* the gas-phase dissociative ionization e⁻ + AlCl2Br → AlClBr + Cl⁺ + 2 e⁻: ωB97M-V//ωB97X-D3(BJ) (remark: not checked against measurements) thermochemical threshold at 0 K 17.96 eV
* isolated cobalt adatom at an A step on Co(0001): transition-state theory on RPBE (remark: the same calculation in r2SCAN+rVV10 missed its lab check on barriers) jump rate per path parallel to the step at its foot, 25 °C 770000 s⁻¹, jump rate per path parallel to the step at its foot, 100 °C 1.8e+07 s⁻¹, jump rate per path parallel to the step at its foot, 250 °C 6.2e+08 s⁻¹, jump rate per path parallel to the step at its foot, 400 °C 4.5e+09 s⁻¹
* isolated neutral Zr–Os atom pair, lowest electronic state found, head-on collision, by centre-of-mass energy: scalar-relativistic CCSD(T) (remark: not checked against measurements; lacks spin-orbit coupling, which matters here) internuclear separation at closest approach for E = 1 eV 1.642 Å, internuclear separation at closest approach for E = 3 eV 1.604 Å, internuclear separation at closest approach for E = 100 eV 1.155 Å
* Pnma Rh2Si(010) with one adsorbed C atom per cell, 80 Å² surface cell: LAK + Boltzmann transport (remark: the same calculation in r2SCAN missed its lab check on pure metals; a wider cell would probably scatter more) complement of the specularity parameter, 1 - p (0 for specular scattering) 0.628, (ρ_film − ρ_0)·t/2 for a thick film with two identical surfaces, averaged over current directions 15.05 μΩ cm nm, thickness-normalised excess resistivity Δρ·d for one surface of a thick film, current in the [100] direction 19.89 μΩ cm nm, thickness-normalised excess resistivity Δρ·d for one surface of a thick film, current in the [001] direction 10.21 μΩ cm nm, diffuse scattering cross section per defect 13.6 Å², Δ(ρt) relative to the clean surface, per defect per nm² 3.25 μΩ cm nm
* polar orthorhombic (Pca2_1) Hf₀.₅Zr₀.₅O₂, Al on 6.25% of cation sites, Ge on 3.12% of cation sites, compensating O vacancies on 1.56% of O sites, stress-free, one quasi-random Zr15Hf14Al2GeO63 cell: DFT-LDA (remark: not checked against measurements) lattice constant a 5.184 Å, b-axis lattice parameter 4.961 Å, c-axis lattice constant 5.002 Å
* a free-standing (0001) film of 8 cation layers cut from α (corundum, R-3c) Al2O3, indexed on a 4.8 × 4.8 × 13.0 Å cell, with 3 H2O taken up on each face per 20 Å² cell: r2SCAN+rVV10 (remark: not checked against measurements) surface relaxation of the metal-layer spacing d_1,2 compared with the bulk crystal (first layer outermost, mean of both surfaces) -3.2 %, surface relaxation of the metal-layer spacing d_2,3 compared with the bulk crystal (first layer outermost, mean of both surfaces) 3.1 %, surface relaxation of the metal-layer spacing d_3,4 compared with the bulk crystal (first layer outermost, mean of both surfaces) -0.4 %, surface relaxation of the metal-layer spacing d_4,5 compared with the bulk crystal (first layer outermost, mean of both surfaces) -0.1 %
* the reaction Ru(EtCp)2* + O* → Ru(EtCp)* + cyclo[C(CH2CH3)(O)CHCHCHCH]* on Ru(0001) precovered with 5.0 O per nm², 1.59 nm² cell: harmonic transition-state theory on optB88-vdW//rev-vdW-DF2 (remark: the same calculation in rev-vdW-DF2 missed its lab check on clean surfaces' barriers; DFT didn't follow the whole path; may be too fast, as any rise to the separated fragments isn't counted) common logarithm of the rate constant of the forward reaction in s⁻¹ per site, at 200 °C and unit coverages -9.4, common logarithm of the rate constant of the forward reaction in s⁻¹ per site, at 300 °C and unit coverages -5.6, common logarithm of the rate constant of the forward reaction in s⁻¹ per site, at 400 °C and unit coverages -3.0
* Pt(111) (clean surface), reaction [C4H9S]* + MoO2Cl2 → Cl* + [C4H9S]MoO2Cl at a full inhibitor layer of butanethiol (bound by BuSH → C4H9S* + ½ H2; 5.4 per nm²), less one molecule per cell,, 1.67 nm² cell, gas at 10 Pa: transition-state theory on r2SCAN+rVV10 (remark: not checked against measurements; from a constrained structure, not a true saddle; the adsorbed precursor is ionized, so this holds only at about one per cell; the products lie above the transition state; the top may be a constrained point on the way into the layer; with estimated vibrations) Arrhenius activation energy referenced to the adsorbed state at 400 °C 0.93 eV, base-10 logarithm of the Arrhenius A factor for reaction from the adsorbed precursor state in s⁻¹ at 400 °C 12.2, log10[k(400 °C)/s⁻¹] for the adsorbed precursor state reacting 5.2